ZrO2:(Ca,Nb) in the polar Pca2₁ phase, on 3.12% and 6.25% of cation sites respectively, stress-free, one Zr29Nb2CaO64 SQS, most favourable unconstrained ferroelectric reversal path identified in a cell of 32 f.u. | DFT (PBEsol) (remark: not checked against measurements) | ΔE_sw (switching barrier): 31.3 meV per formula unit
wet chemical oxidation of the Si-Sn bond in SiGeSn (cluster model SiH3-SnH3) by HO2⁻ in water, microsolvated by 3 additional H2O, c(etchant) = 1 mol/L, oxidation in multiple steps | DLPNO-CCSD(T)/CBS//B3LYP-D4 plus ωB97M-V/SMD solvation (remark: this method missed its lab check; no saddle was found, so a constrained structure stands in for it; in ωB97M-V/SMD it lies below a neighboring minimum, so is no barrier from that side) | free energy of the second transition state (Si–Sn bond breaking) relative to the isolated reactants at 25 °C: 19.3 kJ/mol
tetragonal ditungsten nitride in I41/amd, No. 141, free-standing (100) slab, 0.64 nm thick,, 3-layer slab | r2SCAN meta-GGA | g(E_F), electronic density of states per atom at the Fermi level: 0.589 states/(eV atom)
reaction Rh(hfac)(CO)2(g) + 2 HCOOH(g) → Rh(s) + CF3CHO(g) + 7 CO(g) + 1/2 H2(g) + 3 HF(g), hfac: hexafluoroacetylacetonate | ωB97M-V with measured sublimation enthalpies (remark: this method missed its lab check) | Δ_rH(298 K): 2.71 eV